DFT (r2SCAN) gives a (0 1 0)-oriented surface of Ca₂NiRhSn₄ in #38 (Ca₂NiRhSn₄-terminated, with Ca₂NiRhSn₄ beneath) an out-of-plane displacement of outer calcium atoms (positive away from the slab centre) of 0.02 Å, an out-of-plane displacement of outer nickel atoms (positive away from the slab centre) of -0.26 Å, an out-of-plane displacement of outer tin atoms (positive away from the slab centre) of 0.14 Å and an out-of-plane displacement of outer rhodium atoms (positive away from the slab centre) of -0.17 Å.
DFT (r2SCAN) predicts that a (11-20)-oriented surface of As₄KN₃O₆ in #191 (terminated by half a layer of O, with KAs₄O₂N₃ beneath) has an out-of-plane displacement of outer oxygen atoms (positive away from the slab centre) of -0.48 Å.
DFT (r2SCAN) predicts that a (0001)-oriented surface of glaserite-type Cs₃Mo₂NaO₈ (terminated by half a layer of Na, with Cs beneath) has an out-of-plane displacement of outer sodium atoms (positive away from the slab centre) of -0.67 Å.
DFT (r2SCAN) gives a (10-11)-oriented surface of rhombohedral lanthanum aluminium oxide (terminated by half a layer of LaO, with O beneath) an out-of-plane displacement of outer lanthanum atoms (positive away from the slab centre) of 0.06 Å and an out-of-plane displacement of outer oxygen atoms (positive away from the slab centre) of -0.21 Å.
DFT (r2SCAN) predicts that a (0 0 1)-oriented surface of Hf₂NbSb in #123 (terminated by half a layer of Sb, with Hf beneath) has an out-of-plane displacement of outer antimony atoms (positive away from the slab centre) of -0.10 Å.
DFT (r2SCAN) gives a (0 0 1)-oriented surface of La₃Ni₄O₂P₄ in #139 (terminated by half a layer of O, with La beneath) an out-of-plane displacement of outer oxygen atoms (positive away from the slab centre) of -0.40 Å.
DFT (r2SCAN) predicts that a (10-10)-oriented surface of CTi₂Zn in #194 (terminated by Zn (out of Ti₂Zn), with 2 Ti (out of Ti₂Zn) and 2 C beneath) has an out-of-plane displacement of outer zinc atoms (positive away from the slab centre) of -1.59 Å.
DFT (r2SCAN) predicts that the (001) surface of RbV3O8 in P21/m (ending in Rb over 2 O) has an out-of-plane displacement of outer rubidium atoms (positive away from the slab centre) of -0.28 Å.
r2SCAN+rVV10 predicts that a (0 0 1)-oriented surface of AgGaMg₂Se₄ in #121 (terminated by half a layer of Mg, with 2 Se beneath) has an out-of-plane displacement of outer magnesium atoms (positive away from the slab centre) of -2.17 Å.
DFT (r2SCAN) predicts that a (1 0 1)-oriented surface of La₃N₆Ta₂ in #139 (TaN-terminated, with N beneath) has an out-of-plane displacement of outer tantalum atoms (positive away from the slab centre) of -0.15 Å and an out-of-plane displacement of outer nitrogen atoms (positive away from the slab centre) of 0.10 Å.
r2SCAN+rVV10 predicts that a (0 0 1)-oriented surface of Ba₅Se₄Te in #71 (terminated by half a layer of BaTe, with Se beneath) has an out-of-plane displacement of outer barium atoms (positive away from the slab centre) of -0.26 Å and an out-of-plane displacement of outer tellurium atoms (positive away from the slab centre) of 0.06 Å.
DFT (r2SCAN) predicts that a (11-20)-oriented surface of Nb₂Ru in #164 (Nb₂Ru-terminated, with Nb₂Ru beneath) has an out-of-plane displacement of outer niobium atoms (positive away from the slab centre) of 0.00 Å and an out-of-plane displacement of outer ruthenium atoms (positive away from the slab centre) of -0.21 Å.